Relaxed structures from a DFT study of interstitial O near the interface of amorphous Al2O3 on amorphous SiO2

They can include metastable forms and reference structures, such as a clean host or a free molecule. Learned potentials proposed many of the starting structures, and made any amorphous part.

A periodic cell (Al104O297Si70), relaxed in HSE06:
471
Lattice="11 11 0 -11 11 0 0 0 24.3453" pbc="T T T"
Al 2.486 2.895 0.116
Al 2.378 8.436 0.054
Al -5.654 11.989 0.106
Al 2.373 19.369 0.067
O 2.863 6.356 0.209
Al 5.368 12.026 0.159
Al 2.495 13.919 0.183
O 2.884 17.32 0.239
Si -3.872 7.415 0.298
Si 7.124 7.436 0.265
O 1.03 1.935 0.364
Si -2.11 5.146 0.449
O -6.828 8.699 0.352
O 4.181 8.729 0.367
O 1.039 12.968 0.379
Si -2.123 16.162 0.401
O 2.375 10.325 0.537
O -6.934 13.145 0.481
O 4.071 13.169 0.543
O -8.659 10.263 0.605
Al -5.026 15.841 0.575
Al 5.999 15.823 0.621
Al 0.863 11.219 0.721
Al -10.152 11.199 0.779
Al -0.503 13.814 0.824
Al -0.489 2.798 0.873
O -1.575 12.536 1.139
O -3.376 15.36 1.121
O -3.357 4.35 1.181
O -4.941 6.544 1.218
O 6.062 6.557 1.181
O 9.457 12.515 1.238
Al -1.144 18.756 1.244
Al -1.146 7.755 1.285
O -2.905 8.295 1.3
O 8.101 8.317 1.265
Al -7.193 10.015 1.589
Al 3.808 10.075 1.571
O -1.464 17.031 1.637
O 2.62 3.671 1.733
O -1.44 6.029 1.664
O 1.874 8.033 1.71
O -5.872 11.17 1.711
O 1.873 18.962 1.725
O 5.145 11.219 1.766
O 2.634 14.714 1.814
Al 2.386 6.352 1.944
O -5.584 15.097 2.047
Al 2.389 17.283 1.981
O 5.432 15.107 2.104
Al -6.848 13.938 2.159
Al 4.17 13.95 2.208
O -0.082 3.545 2.414
O -0.098 14.555 2.372
O -10.371 10.839 2.537
O 0.589 10.846 2.459
Al -2.532 12.259 2.509
Al 8.511 12.286 2.627
O -0.464 19.518 2.615
O -0.456 8.502 2.653
Al 7.421 9.116 2.838
O -3.523 10.822 2.776
O 7.492 10.857 2.833
O 1.197 5.536 2.931
Al 5.431 6.795 2.917
Al -3.583 9.077 2.879
Al 1.259 9.191 2.932
Al 1.273 20.16 2.903
Al -3.862 4.109 3.036
Al -0.673 5.144 3.019
Al -5.569 6.755 2.962
O -5.182 8.431 3.017
O 5.831 8.467 2.951
Al -3.904 15.096 2.967
Al -0.711 16.135 2.988
O 1.168 16.529 2.991
O 3.03 9.963 3.124
O -3.946 13.258 3.056
O 7.078 13.278 3.136
Al 1.532 3.696 3.172
O 3.697 6.445 3.177
O -7.929 9.845 3.17
Al -5.095 11.841 3.24
Al 1.476 14.695 3.227
Al 5.933 11.863 3.318
O 3.681 17.408 3.252
O -6.602 12.949 3.589
O -2.232 4.383 3.713
O 4.398 12.998 3.666
O -2.281 15.361 3.683
Al 0.268 11.874 3.846
Al 0.327 0.86 3.938
O 1.634 2.011 3.897
O -1.431 12.394 3.89
O 1.607 12.998 3.879
O -4.669 16.584 3.907
O -1.377 1.379 4.011
O -4.648 5.581 3.959
O -2.581 8.385 4.116
O 8.414 8.471 4.113
O 2.848 4.063 4.343
O -0.907 17.293 4.278
Al -0.801 19.013 4.349
O -0.819 6.257 4.351
Al -0.75 7.984 4.395
O 2.721 15.054 4.5
O 1.001 8.588 4.599
Al 3.819 10.312 4.639
O 1 19.499 4.557
Al -7.148 10.271 4.673
O -5.467 10.823 4.677
O 5.508 10.831 4.736
Al 3.035 5.746 4.769
Al -7.855 13.328 4.945
Al 3.039 16.732 4.855
Al 3.101 13.306 4.967
Al -1.626 13.432 5.303
O -0.179 14.42 5.308
Al -1.907 16.227 5.321
Al -1.51 2.415 5.444
Al -1.846 5.181 5.386
O 3.554 8.788 5.412
O 0.162 10.923 5.374
O -0.068 3.386 5.452
O -10.774 10.883 5.479
O -7.439 8.796 5.62
O -8.033 11.512 5.564
O 2.94 11.55 5.566
Al -4.795 16.912 5.72
Al -4.751 5.894 5.788
Al -3.092 8.176 5.816
Al 7.858 8.209 5.785
O 4.37 5.785 5.91
O 4.431 16.621 5.876
O -3.015 6.356 6.004
O 1.946 6.53 5.998
O 6.086 7.717 5.991
O -3.035 17.397 5.999
Al 1.888 19.309 6.034
O -2.601 3.626 6.074
Al 1.965 8.321 6.09
O -3.059 10.013 6.108
O -2.598 14.684 6.084
O -4.898 7.691 6.192
O -1.172 8.331 6.215
Al -4.514 11.019 6.218
O -1.169 19.363 6.201
O 7.892 9.992 6.263
O 2.11 17.586 6.298
Al -1.355 10.469 6.381
Al 6.36 10.917 6.35
Al 9.641 10.459 6.473
Al 1.504 11.171 6.503
Al -9.407 11.159 6.588
O -1.558 12.284 6.636
O 6.614 12.567 6.617
O -4.417 12.655 6.578
O -7.522 13.95 6.601
Al 4.592 8.245 6.695
O 3.459 13.897 6.74
O -0.719 16.577 6.668
O -0.716 5.51 6.762
O 9.528 12.273 6.768
Al -6.259 8.525 6.876
Al -0.149 14.992 6.944
O -4.897 15.537 6.916
Al 0.126 4.043 7.049
O 6.149 15.479 7.006
Al -3.87 14.146 7.149
Al 7.187 14.062 7.187
Al 4.421 15.352 7.168
Al 4.378 4.416 7.279
O 1.658 9.665 7.329
O 5.379 9.745 7.323
O -5.423 9.998 7.281
O -9.291 9.535 7.38
O 1.128 12.493 7.587
O 1.413 15.23 7.62
Al -1.14 17.989 7.601
O 1.31 1.454 7.723
O 1.679 4.364 7.718
Al -1.058 6.964 7.657
Al 2.146 6.152 7.793
O 3.189 7.922 7.781
Al 1.887 16.844 8.014
O -0.944 10.555 8.118
Al 2.264 13.767 8.11
O 10.042 10.518 8.215
Al -0.592 12.351 8.249
Al -0.447 1.351 8.34
Al 2.568 2.835 8.259
O -0.932 14.139 8.314
O -0.713 3.166 8.4
O 3.692 5.589 8.511
O 0.592 6.991 8.452
O -2.173 8.153 8.538
O -7.005 8.625 8.511
O 3.615 16.287 8.486
O 0.492 17.988 8.471
O -2.26 19.162 8.539
O -2.211 16.706 8.725
O -2.143 5.761 8.837
O -6.609 14.251 8.82
Al 2.576 9.325 8.937
Al 5.79 9.345 9.001
Al -8.523 9.397 9.021
Al -5.246 9.571 9.007
O 4.848 13.903 9.006
O -3.648 14.333 8.954
O 7.566 14.376 8.952
O 5.34 12.521 9.105
Al -2.041 9.752 9.203
Al 8.799 9.79 9.213
O -3.664 10.39 9.324
O 7.108 10.437 9.331
Al -2.034 15.058 9.328
Al -1.85 4.105 9.361
Al -3.194 17.954 9.382
Al -3.131 7.042 9.476
O 6.198 7.682 9.479
O -4.708 7.91 9.654
O 4.249 9.602 9.672
O -5.934 11.021 9.762
Al -5.215 14.557 9.827
O 2.277 10.896 9.89
O 1.965 13.798 9.853
Al 6.128 14.743 9.9
O 1.957 2.752 9.966
O -8.528 10.852 10
O -0.228 12.138 10.098
O 1.777 16.543 10.108
O -0.117 1.001 10.17
Al 0.747 6.934 10.235
Al 0.669 17.963 10.246
Al 3.66 5.378 10.307
O 1.765 5.484 10.34
O 1.96 8.248 10.346
Al 6.629 11.992 10.333
Al 3.739 16.385 10.314
O 1.922 19.25 10.343
O 5.603 16.308 10.42
Al -4.333 11.607 10.544
O -5.469 16.165 10.492
Al 1.534 12.282 10.716
O 8.332 12.291 10.675
O -1.43 9.916 10.797
O 9.39 9.909 10.819
Al -9.385 12.242 10.813
O -2.726 12.229 10.926
O -1.222 15.167 10.865
O -1.318 4.136 11.011
Al 3.786 10.64 11.039
O -0.672 7.291 11.123
Si 9.623 11.456 11.134
O -5.084 13.352 11.129
O -3.216 17.72 11.107
O -3.186 6.725 11.201
Al 5.863 6.843 11.198
O 4.023 6.94 11.171
Al -6.954 10.822 11.164
Si -1.34 11.463 11.158
O 6.164 13.646 11.243
Al 1.486 14.991 11.214
O 4.038 17.935 11.165
O -0.693 18.3 11.186
Al 1.534 3.935 11.341
Al -5.077 7.013 11.253
O 5.605 11.105 11.586
O 3.338 4.127 11.742
Si 2.909 8.015 11.717
O 3.306 15.188 11.678
Si 2.935 19.026 11.675
O -7.324 9.354 11.982
O -5.167 10.893 11.986
O 2.976 11.973 11.952
O -7.876 11.995 12.1
O 0.913 13.441 12.1
Si -1.958 18.072 12.135
O 0.941 2.3 12.205
Si -1.875 7.115 12.162
O 3.478 9.384 12.222
O -3.415 14.972 12.208
Si -1.84 15.29 12.357
Si -1.776 4.35 12.547
O 0.884 16.027 12.503
Si -4.552 13.939 12.602
O -3.376 4.152 12.706
O 0.934 4.82 12.741
O 6.012 7.654 12.735
O -0.768 11.657 12.655
O 10.039 11.684 12.67
O 1.941 7.271 12.757
O -4.948 7.802 12.809
Si 6.482 14.066 12.785
O 2.002 18.388 12.798
O -1.751 16.747 13.021
O -1.573 5.845 13.099
O -2.382 8.293 13.14
O -2.443 19.227 13.136
Si 5.974 11.259 13.208
Si -0.231 1.979 13.318
Si 3.73 4.006 13.338
Si -0.2 13.046 13.261
Si 3.648 15.001 13.3
O -1.268 14.215 13.381
O -5.668 14.823 13.368
O 5.242 14.868 13.445
O -1.184 3.233 13.516
Si -4.868 11.249 13.536
O 6.817 12.634 13.457
O -4.095 12.686 13.521
Si 1.66 5.921 13.625
Si 3.153 12.06 13.576
Si 1.593 16.991 13.55
Si 7.032 8.403 13.708
O 6.785 10.011 13.747
Si -7.726 12.1 13.736
Si -3.869 8.433 13.819
O 3.027 13.643 13.919
O 4.59 11.48 13.985
O 3.124 5.304 14.09
O -7.879 13.678 14.055
O 2.985 16.27 14.053
O -4.063 10.029 14.165
O -6.302 11.522 14.222
O 2.089 11.18 14.392
O -8.81 11.177 14.48
O 0.604 17.406 14.726
O 0.132 1.607 14.832
O 0.743 6.382 14.846
O 0.19 12.789 14.795
O 6.947 7.862 15.223
O -3.924 7.721 15.269
Si 1.059 11.657 15.544
Si -9.902 11.588 15.603
O 0.205 10.439 16.121
Si 0.005 6.546 16.247
Si -0.044 17.521 16.185
O 0.341 21.314 16.189
O -0.621 8.03 16.424
O -1.212 16.428 16.435
O -0.672 18.99 16.443
O -1.194 5.478 16.475
O 1.863 12.333 16.745
Si 6.835 7.891 16.826
O -9.174 12.356 16.792
Si -4.139 7.844 16.86
O -5.61 7.279 17.235
Si -0.316 9.39 17.234
O 1.148 17.28 17.23
O 5.389 7.317 17.264
O -3.939 9.424 17.3
O 7.091 9.453 17.298
Si -0.299 20.317 17.282
O 1.125 6.316 17.373
O -3.213 17.755 17.473
O -3.205 6.751 17.597
O -2.888 12.203 17.56
O 8.167 12.212 17.596
O 1.69 14.749 17.642
O 1.697 3.764 17.71
Si -2.194 16.538 17.728
Si -2.154 5.548 17.785
O -7.802 8.303 17.934
O 3.176 8.305 17.911
O -2.856 15.04 17.922
O -2.797 4.04 17.959
O -1.58 10 18.006
O 9.455 10.001 18.025
Si -3.061 10.606 18.044
Si 1.861 2.228 18.124
Si 7.974 10.616 18.064
Si 1.876 13.22 18.071
Si 1.842 16.24 18.226
Si 1.856 5.25 18.31
O 3.418 5.689 18.312
Si -6.787 7.088 18.292
Si 4.204 7.118 18.311
O 3.403 16.674 18.26
O 0.716 9.073 18.419
Si -3.027 13.537 18.545
O 0.698 19.932 18.48
Si 8.025 13.543 18.583
O -7.708 12.995 18.844
O 3.302 13.026 18.812
O -1.254 6.078 19.03
Si -8.799 8.969 19.008
Si 2.204 9.019 18.974
O -1.304 17.087 18.975
O 0.749 12.689 19.13
O 0.748 1.687 19.194
O -8.391 10.494 19.232
O 2.685 10.521 19.192
O -4.506 13.298 19.195
O 6.541 13.314 19.223
O -3.721 10.789 19.523
O 7.291 10.793 19.534
O 1.07 16.255 19.658
O -1.929 2.44 19.838
O 1.107 5.229 19.755
O -6.282 7.214 19.843
O -1.968 13.443 19.79
O 4.697 7.294 19.86
Si -7.682 11.766 19.897
Si 3.338 11.807 19.878
Si -4.684 11.961 20.116
Si 6.346 11.977 20.137
O -6.176 11.386 20.187
O 4.839 11.454 20.215
Si -0.337 5.734 20.321
O 2.325 8.165 20.348
Si -0.366 16.746 20.256
O 2.361 19.107 20.368
Si 0.784 12.391 20.739
Si 0.801 1.391 20.803
O -1.307 15.698 21.037
O -1.299 4.698 21.095
Si -7.314 7.49 21.069
Si 3.644 7.556 21.074
O 2.364 12.217 21.129
Si -1.4 3.124 21.221
O -0.068 11.119 21.217
O -8.617 12.194 21.173
Si -1.432 14.125 21.171
O -0.055 0.136 21.321
O -0.014 6.808 21.446
O -0.029 17.814 21.388
O 0.113 2.639 21.548
O 0.076 13.622 21.495
O 6.648 12.343 21.649
O -4.396 12.355 21.625
O 3.346 6.231 21.932
O 3.381 17.179 21.948
O -6.646 8.586 22.044
O 4.302 8.654 22.061
O -1.069 8.972 22.095
O -1.059 19.966 22.114
O -2.382 2.776 22.445
O -2.421 13.796 22.398
Si -0.907 10.518 22.482
Si 0.004 7.883 22.636
Si 10.094 10.498 22.558
Si 0.011 18.853 22.613
O -2.358 11.193 22.671
O 8.646 11.174 22.757
Si -3.296 12.492 22.782
Si 7.723 12.488 22.824
O 1.515 8.359 22.935
O 1.525 19.315 22.935
O 2.484 4.079 23.245
Si 3.406 5.386 23.307
O 2.5 15.063 23.28
Si 3.438 16.356 23.334
Si -5.945 9.134 23.355
Si 5.047 9.173 23.363
O -5.901 10.706 23.354
O 5.117 10.744 23.404
O 6.463 8.397 23.537
O 4.941 4.941 23.592
O -4.526 8.376 23.567
O 4.968 15.908 23.633
O -3.009 6.225 23.924
O -0.164 10.572 23.891
O -3.011 17.253 23.882
O -0.188 21.493 23.985
O -0.532 7.42 24.087
O -4.122 12.702 24.149
O -0.521 18.364 24.06
O -1.02 4.154 24.247
O 6.889 12.744 24.178
O -1.028 15.175 24.202

A periodic cell (Al104O297Si70, charge -1, net moment 1 μB), relaxed in HSE06:
471
Lattice="11 11 0 -11 11 0 0 0 24.3453" pbc="T T T"
Al 2.348 8.503 0.016
Al 2.475 2.938 0.13
Al -9.116 9.199 0.055
Al -5.651 12.082 0.115
Al 5.402 12.05 0.066
Al 2.492 13.894 0.096
O 2.872 6.393 0.188
O 0.943 2.107 0.347
Si -4.008 7.51 0.31
Si 7.119 7.465 0.263
O 4.146 8.795 0.317
O -7.179 9.03 0.278
O 0.991 12.976 0.286
Si -2.246 5.242 0.417
O 4.12 13.198 0.433
Si -2.123 16.21 0.421
O 3.008 17.15 0.385
O -6.925 13.243 0.491
O 2.317 10.374 0.554
Al -5.016 15.87 0.587
Al 5.87 15.905 0.647
Al 0.787 11.265 0.748
Al -0.496 13.86 0.844
Al -0.536 2.933 0.873
O -8.766 10.804 0.858
Al -10.471 11.518 1.138
O -3.37 15.406 1.147
O -3.465 4.438 1.166
O -5.035 6.614 1.242
O 6.048 6.595 1.175
Al -1.213 7.82 1.198
O -1.542 12.564 1.203
Al -1.127 18.804 1.249
O 8.102 8.338 1.253
O -2.97 8.377 1.258
O -1.271 1.42 1.359
Al 3.784 10.122 1.546
O -1.537 6.095 1.631
O 1.733 19.265 1.608
O 2.623 3.744 1.745
O 1.849 8.075 1.662
Al -7.291 10.231 1.656
O 5.139 11.246 1.675
O -5.873 11.285 1.735
O -1.47 17.089 1.65
O 2.589 14.536 1.756
Al 2.365 6.399 1.909
Al 2.339 17.592 1.908
Al 4.153 13.915 2.145
O 5.354 15.145 2.126
O -5.58 15.161 2.074
Al -6.843 13.998 2.17
O -0.154 3.611 2.445
O -0.093 14.587 2.399
O 0.591 10.916 2.505
O -0.509 8.555 2.574
Al 8.543 12.227 2.636
Al -2.501 12.316 2.583
O -0.526 19.604 2.636
O 7.485 10.831 2.722
O 1.127 5.602 2.843
Al 7.427 9.092 2.848
O -3.519 10.892 2.806
O -10.516 11.032 2.849
O 1.191 16.612 2.833
Al 5.425 6.808 2.918
Al -3.606 9.15 2.869
Al 1.23 9.245 2.853
O 7.088 13.286 2.935
Al -3.931 4.141 3.001
Al -0.754 5.217 2.973
Al -5.625 6.863 2.985
O -5.206 8.53 2.995
O 5.82 8.478 2.969
Al -3.877 15.163 3.003
Al -0.674 16.196 2.977
Al 1.183 20.376 2.976
Al 1.516 3.783 3.146
O 3.055 9.954 3.127
O -3.924 13.326 3.093
Al 1.527 14.752 3.147
O 3.667 6.498 3.164
O -7.961 9.943 3.238
Al 5.939 11.888 3.201
O 3.614 17.62 3.231
Al -5.09 11.926 3.274
O 4.41 12.989 3.614
O -6.603 13.061 3.635
O -2.318 4.422 3.736
O -2.248 15.441 3.677
O 1.648 2.126 3.887
O -4.673 5.661 3.944
Al 0.308 11.932 3.926
O 1.624 13.065 3.923
O -4.658 16.64 3.929
O -1.414 12.396 3.982
O -2.625 8.407 4.102
O -2.612 19.384 4.109
O 9.382 12.287 4.151
Al 0.182 1.215 4.302
O -0.874 6.287 4.325
Al -0.814 8.019 4.316
O -0.799 17.287 4.333
O 2.726 4.175 4.418
O 2.761 15.137 4.397
Al -0.803 19.018 4.358
O 0.971 8.586 4.48
Al 3.866 10.354 4.63
O 5.567 10.86 4.623
O 0.959 19.601 4.555
Al -7.15 10.344 4.732
O -5.468 10.898 4.695
Al 3.069 5.829 4.774
Al 3.026 16.819 4.771
Al -7.881 13.411 4.98
Al 3.133 13.389 4.963
Al -1.848 16.199 5.345
Al -1.909 5.19 5.372
O 0.251 10.929 5.442
Al -1.606 13.403 5.427
O -0.167 14.376 5.413
O -0.231 2.777 5.538
O 3.569 8.854 5.54
O -7.424 8.844 5.646
O -10.791 10.941 5.629
O -8.047 11.59 5.615
O 2.993 11.575 5.569
Al -1.999 2.139 5.674
O 4.418 5.751 5.83
Al -4.786 5.936 5.779
Al -3.097 8.23 5.832
Al 7.907 8.199 5.816
O 4.4 16.746 5.819
Al -4.778 16.962 5.769
Al 1.886 8.378 5.931
O 7.1 12.724 6.036
O -3.006 17.382 5.994
Al 1.889 19.365 5.984
O -2.986 6.397 6.083
O 2.002 6.636 6.058
O 8.024 9.995 6.136
O -3.009 10.06 6.105
Al 6.614 11.049 6.108
O -2.65 14.671 6.052
O 1.987 17.623 6.106
O -4.885 7.731 6.172
O 6.123 7.765 6.164
O -1.14 8.345 6.153
Al -4.485 11.049 6.229
O -1.149 19.317 6.223
O -2.499 3.722 6.307
Al -1.292 10.461 6.429
O -0.603 5.412 6.638
Al 9.732 10.354 6.599
Al 1.604 11.192 6.569
O -4.427 12.684 6.607
Al -9.39 11.161 6.667
O -1.499 12.257 6.739
O -7.499 14.004 6.669
O 3.528 13.977 6.661
O -0.698 16.505 6.736
Al 4.755 8.63 6.805
Al -6.255 8.53 6.916
O 6.059 15.489 6.945
Al -0.113 3.759 6.978
O 9.394 12.11 7.047
Al -0.016 14.955 7.031
O -4.921 15.61 7.028
O 5.605 10.126 7.176
Al -3.903 14.191 7.155
Al 4.306 15.578 7.245
Al 4.317 4.556 7.264
O 1.716 9.551 7.311
O -5.373 10.002 7.263
Al 7.108 14.092 7.258
O -9.26 9.512 7.386
O 1.473 4.181 7.615
Al -1.14 6.879 7.55
Al -1.159 17.928 7.64
Al 1.77 5.895 7.715
O 1.272 12.495 7.681
O 1.562 15.268 7.661
O 1.305 1.421 7.817
Al 1.849 16.981 7.823
O -0.856 10.502 8.163
Al 2.522 13.85 8.249
Al 2.482 2.827 8.275
O 3.444 5.813 8.313
O 10.237 10.353 8.321
Al -0.476 12.335 8.325
O 3.55 16.961 8.29
O 0.495 6.982 8.388
O -2.227 8.152 8.436
O 4.028 8.764 8.427
O -0.87 14.127 8.366
Al -0.462 1.25 8.464
O -0.795 3.068 8.479
O 0.483 17.976 8.467
O -2.221 19.113 8.55
O -6.962 8.778 8.558
O 6.341 13.06 8.659
O -2.291 16.689 8.725
O -2.039 5.783 8.807
Al 5.726 9.614 8.937
O -3.489 3.71 9.016
Al -8.538 9.403 9.047
Al 2.471 9.405 8.972
Al -5.262 9.613 9.008
O -3.656 14.301 8.955
O -6.774 14.585 8.97
O 4.148 14.72 8.967
Al -2.05 9.726 9.191
O 7.319 10.379 9.243
Al 8.928 9.696 9.299
O -3.658 10.411 9.324
Al -2.034 15.051 9.329
Al -1.817 4.127 9.423
Al -3.163 7.02 9.397
Al -3.26 17.985 9.382
O -4.714 7.914 9.597
O 6.218 7.899 9.561
O 4.99 11.078 9.612
O -5.924 11.112 9.737
Al 5.826 14.614 9.729
Al -5.197 14.64 9.826
O 2.408 10.867 9.932
O 1.926 13.733 9.93
O 1.896 2.752 9.983
O -8.546 10.873 10.009
Al 3.645 5.313 10.118
Al 3.745 16.348 10.077
O 1.698 5.454 10.205
Al 0.682 6.906 10.174
Al 6.631 11.834 10.208
O -0.172 12.052 10.162
O 1.786 16.458 10.161
Al 0.711 17.88 10.242
O -0.141 0.988 10.272
O 1.91 8.226 10.251
O 5.616 16.288 10.33
O 1.918 19.219 10.315
O -5.426 16.278 10.363
Al -4.324 11.647 10.532
O 8.298 12.317 10.716
O -1.462 9.878 10.803
Al 1.589 12.237 10.791
O 9.405 9.913 10.937
Al -9.407 12.254 10.863
O -1.26 15.142 10.878
O -1.036 4.193 10.989
O -2.705 12.22 10.955
O -3.174 6.741 11.123
O 3.98 6.867 11.06
Al 5.83 6.96 11.142
Al -6.968 10.839 11.127
Al 4.069 10.844 11.069
O -5.077 13.412 11.11
O 5.903 13.523 11.124
O -3.226 17.709 11.106
O 4.034 17.88 11.092
O -0.679 18.252 11.146
Al -5.109 6.938 11.174
O -0.653 7.3 11.161
Si -1.336 11.418 11.194
Si 9.567 11.474 11.219
Al 1.43 3.981 11.306
Al 1.578 14.962 11.274
Si 2.938 7.998 11.57
Si 2.969 18.981 11.614
O 3.28 4.165 11.691
O 3.363 15.169 11.68
O 3.713 9.33 11.812
O 5.849 11.032 11.783
O -7.294 9.328 11.891
O -5.197 10.938 11.962
O 3.089 11.976 12.025
Si -1.915 7.127 12.132
O -7.909 11.991 12.099
Si -1.945 18.048 12.104
O -3.304 4.016 12.23
O 0.969 13.373 12.177
O 0.919 2.349 12.255
O -3.421 14.99 12.278
Si -1.835 15.274 12.379
Si -1.742 4.357 12.453
Si -4.576 13.965 12.609
Si 6.488 14.04 12.569
O 0.939 15.956 12.593
O 0.925 4.962 12.689
O 2.023 7.404 12.742
O 5.994 7.802 12.667
O -0.773 11.617 12.698
O -4.96 7.741 12.752
O 9.988 11.741 12.754
O 2.034 18.37 12.76
O -1.714 16.74 13.018
O -1.694 5.835 13.071
O -2.422 8.293 13.128
O -2.422 19.213 13.103
Si 3.688 4.048 13.275
Si 6.15 11.292 13.346
Si -0.184 13.013 13.288
O -5.711 14.863 13.322
O 5.388 14.962 13.338
Si 3.779 15.057 13.262
Si -0.261 2.04 13.36
O -1.258 14.181 13.386
O -1.211 3.306 13.525
Si -4.918 11.258 13.52
O -4.153 12.7 13.53
O 6.9 12.739 13.452
Si 1.686 6.033 13.576
Si 3.304 12.118 13.647
Si 1.684 16.98 13.552
Si 7.063 8.429 13.677
Si -7.762 12.136 13.729
Si -3.927 8.412 13.778
O 3.115 5.355 14.048
O 6.928 10.038 13.962
O -7.898 13.72 14.026
O 3.212 13.699 13.966
O 3.109 16.313 14.042
O -4.135 10.01 14.125
O 4.718 11.491 14.077
O -6.351 11.527 14.215
O 2.21 11.245 14.442
O -8.861 11.236 14.482
O 0.756 6.51 14.789
O 0.218 12.776 14.826
O 0.735 17.426 14.761
O 0.12 1.716 14.886
O 6.933 7.701 15.117
O -3.992 7.732 15.251
Si -9.955 11.625 15.607
Si 1.139 11.688 15.566
O 0.306 10.439 16.114
O 0.235 21.35 16.119
Si 0.055 6.565 16.218
Si 0.035 17.523 16.188
O -1.151 5.494 16.416
O -1.13 16.417 16.409
O -0.534 8.043 16.514
O -0.624 18.979 16.45
Si 6.859 7.82 16.709
O 1.912 12.377 16.785
Si -4.12 7.855 16.85
O -9.227 12.284 16.863
O 7.121 9.407 17.069
O 5.432 7.26 17.225
Si -0.318 20.344 17.249
O 1.2 6.254 17.297
O -5.581 7.344 17.324
O -3.836 9.425 17.294
Si -0.207 9.43 17.262
O 1.177 17.29 17.289
O -3.165 17.732 17.4
O -3.184 6.724 17.532
O -2.799 12.2 17.542
O 8.139 12.198 17.548
Si -2.123 5.533 17.719
Si -2.145 16.524 17.671
O 1.726 3.71 17.752
O 1.707 14.758 17.786
O -2.77 4.021 17.91
O 3.238 8.275 17.891
Si 7.911 10.571 17.911
O -2.809 15.028 17.852
O -7.787 8.369 17.978
O -1.478 10.025 18.034
O 9.405 9.979 17.995
Si -2.967 10.608 18.041
Si 1.912 13.213 18.142
Si 1.901 2.176 18.172
Si 1.911 5.219 18.279
O 3.474 5.647 18.279
Si 4.259 7.076 18.279
Si 1.868 16.274 18.309
O 3.425 16.724 18.325
Si -6.778 7.151 18.361
O 0.861 9.219 18.441
O 0.714 20.063 18.447
Si -2.962 13.543 18.507
Si 8.102 13.52 18.555
O -7.63 12.943 18.807
O 3.335 13.027 18.894
O -1.215 6.066 18.961
Si -8.81 9.008 19.046
Si 2.345 9.045 18.981
O -1.303 17.064 18.954
O -4.443 13.296 19.145
O 0.797 12.58 19.161
O 0.855 1.653 19.317
O 3.001 10.472 19.276
O 7.046 10.654 19.28
O -8.374 10.495 19.426
O 6.719 13.284 19.395
O -3.617 10.806 19.523
O -1.735 2.441 19.7
O 1.165 5.274 19.724
O 1.08 16.331 19.733
O 4.749 7.251 19.832
O -1.915 13.501 19.768
O -6.309 7.282 19.919
Si -7.583 11.787 19.94
Si 3.419 11.841 19.993
Si -4.599 11.974 20.09
O -6.076 11.369 20.152
Si 6.455 11.871 20.167
Si -0.292 5.764 20.256
O 2.382 8.142 20.326
Si -0.386 16.798 20.262
O 2.279 19.062 20.355
O 4.905 11.729 20.522
Si 0.797 12.382 20.786
Si 0.964 1.42 20.932
O -1.204 4.7 21.039
Si 3.7 7.531 21.045
Si -1.356 3.13 21.127
Si -7.379 7.555 21.122
O -1.293 15.746 21.081
O 2.36 12.162 21.195
O -8.427 12.358 21.232
Si -1.379 14.163 21.161
O -0.158 17.96 21.333
O -0.022 6.87 21.364
O -0.102 11.184 21.356
O 0.148 13.698 21.438
O 0.097 2.594 21.613
O -10.669 11.094 21.602
O 7.168 11.734 21.584
O -4.333 12.424 21.586
O 3.378 6.226 21.917
O 4.345 8.645 22.018
O -6.768 8.761 22
O 3.35 17.276 22.041
O -1.112 8.991 22.097
O -2.519 2.862 22.21
O -1.106 20.113 22.268
O -2.322 13.77 22.402
Si -0.023 7.895 22.596
Si -0.962 10.515 22.568
Si -0.046 18.91 22.614
Si 10.363 10.55 22.783
O -2.415 11.178 22.763
Si -3.284 12.531 22.789
Si 7.902 12.473 22.791
O 1.479 8.397 22.905
O 1.451 19.453 22.91
O 9.166 11.542 23.14
O 2.481 4.113 23.247
O 2.52 15.059 23.212
Si 3.423 5.406 23.308
Si 5.049 9.204 23.326
O 5.107 10.774 23.321
O -5.933 10.853 23.316
Si -6.151 9.289 23.361
Si 3.443 16.367 23.38
O 6.463 8.439 23.542
O 4.954 4.958 23.6
O 5.001 15.901 23.555
O -4.775 8.465 23.661
O -3.122 6.345 23.909
O -3.029 17.273 23.881
O -0.563 7.379 24.031
O -0.253 10.481 24.003
O -0.546 18.359 24.047
O 6.945 12.724 24.053
O -4.127 12.809 24.131
O -1.207 4.181 24.225
O -1.035 15.214 24.225
O 0.092 21.295 24.244
